Formula	Space group	Method	Enthalpy of formation [eV atom⁻¹]
Ti2Ru	I4/mmm	r²SCAN	-0.56